DFT results

1. cubic GaP (gallium(III) phosphide) in F-43m, P PKA, PKA bonded to 4 Ga, 144-atom supercell, T = 0 K, recoil about 3° off [100] and 52° from the direction to a bonded neighbor, impact parameter 1.8 Å with the Ga atom 4.2 Å ahead: r²SCAN molecular dynamics farthest excursion of the struck atom (after a recoil of 6.91 eV) 1.37 Å, farthest excursion of the struck atom (after a recoil of 9.95 eV) 2.33 Å, farthest excursion of the struck atom (after a recoil of 11.9 eV) 2.89 Å, farthest excursion of the struck atom (after a recoil of 13.1 eV) 4.66 Å, farthest excursion of the struck atom (after a recoil of 14.3 eV) 5.08 Å
2. Sb2Te3 (antimony(III) telluride), Te PKA, tetradymite structure, PKA bonded to 3 Sb, 140-atom supercell at 0 K, r2SCAN+rVV10 lattice, recoil about 3° off a bond axis, pointing toward that neighbour, 3° from the nearest bond direction, 53° from the c axis, impact parameter 0.2 Å with the Sb atom 3.0 Å ahead: r²SCAN molecular dynamics farthest excursion of the struck atom (after a recoil of 6.91 eV) 1.05 Å, farthest excursion of the struck atom (after a recoil of 11.9 eV) 1.22 Å, farthest excursion of the struck atom (after a recoil of 17.2 eV) 1.34 Å, farthest excursion of the struck atom (after a recoil of 20.6 eV) 1.41 Å, farthest excursion of the struck atom (after a recoil of 24.8 eV) 1.47 Å, farthest excursion of the struck atom (after a recoil of 29.7 eV) 1.53 Å